{"formula": "MnHgSeTe", "sg": "P3m1, #156", "xc": "PET-OMat-S (machine-learned potential)", "remark": "not the ground state", "softest optical mode frequency at q = 0 (negative if unstable) [cm⁻¹]": 18.45}
{"formula": "HgSnCl₆", "sg": "R3̄, #148", "xc": "SevenNet-l3i5 (machine-learned potential)", "softest optical mode frequency at q = 0 (negative if unstable) [cm⁻¹]": 45.30}
{"formula": "MoRh₂", "sg": "Immm, #71", "xc": "HSE06", "softest optical mode frequency at q = 0 (negative if unstable) [cm⁻¹]": 136.8}
{"formula": "Ti₂Ge₅C₇", "sg": "R3m, #160", "case": "ε_biax = +2.4% in the (0001) plane, all other strains zero", "xc": "PBEsol", "softest optical mode frequency at q = 0 (negative if unstable) [cm⁻¹]": 57.00, "average ε∞": 11.28, "direction-averaged n(0)": 3.359}
{"formula": "LiAgSe", "sg": "Cmme, #67", "xc": "PET-OMat-S+D3(BJ) (machine-learned potential)", "softest optical mode frequency at q = 0 (negative if unstable) [cm⁻¹]": 27.92}
{"formula": "PtPd₂", "sg": "P3̄m1, #164", "case": "ε_biax = +3% in the (0001) plane", "xc": "HSE12s", "softest optical mode frequency at q = 0 (negative if unstable) [cm⁻¹]": 90.89}
{"formula": "D03 Fe₃Ga", "xc": "HISS", "remark": "doubtful: the result may have an error that comes from the set-up or the analysis", "softest optical mode frequency at q = 0 (negative if unstable) [cm⁻¹]": -357.2}
{"formula": "Ba₂PtAu", "sg": "Amm2, #38", "xc": "PET-OMat-S (machine-learned potential)", "softest optical mode frequency at q = 0 (negative if unstable) [cm⁻¹]": 50.15}
{"formula": "LaAg₂SnGe", "sg": "I4mm, #107", "xc": "PET-OMat-S (machine-learned potential)", "softest optical mode frequency at q = 0 (negative if unstable) [cm⁻¹]": 38.21}
{"formula": "MgZn2O3", "sg": "P-3m1", "xc": "PBEsol", "softest optical mode frequency at q = 0 (negative if unstable) [cm⁻¹]": 117.9, "directionally averaged lattice thermal conductivity κL at room temperature [W/m·K]": 7.486, "κL (⊥ c, 300 K) [W/m·K]": 8.067, "κph ∥ c at room temperature [W/m·K]": 6.323, "average lattice thermal conductivity of the isotopically pure crystal at room temperature [W/m·K]": 7.604}
{"formula": "Y₂Cu₂Te", "sg": "P6̄m2, #187", "xc": "PET-OMat-S (machine-learned potential)", "softest optical mode frequency at q = 0 (negative if unstable) [cm⁻¹]": 83.20}
{"formula": "ScAlB₂N₄", "sg": "Pm, #6", "xc": "PBEsol", "softest optical mode frequency at q = 0 (negative if unstable) [cm⁻¹]": 37.77, "average ε∞": 6.138, "direction-averaged n(0)": 2.478}
{"formula": "Cd₃HgS₄", "sg": "R3m, #160", "xc": "PET-OMat-S (machine-learned potential)", "softest optical mode frequency at q = 0 (negative if unstable) [cm⁻¹]": 26.44}
{"formula": "Ag₂CdGeS₄", "sg": "I4̄2m, #121", "case": "[100] axis strained by +2%, remaining dimensions unchanged", "xc": "PBEsol", "softest optical mode frequency at q = 0 (negative if unstable) [cm⁻¹]": 38.43}
{"formula": "AlYO₃", "sg": "P2₁/m, #11", "xc": "B3LYP", "softest optical mode frequency at q = 0 (negative if unstable) [cm⁻¹]": -221.7}
{"formula": "Ag₂CdSiSe₄", "sg": "I4̄2m, #121", "xc": "PBEsol", "softest optical mode frequency at q = 0 (negative if unstable) [cm⁻¹]": 26.65}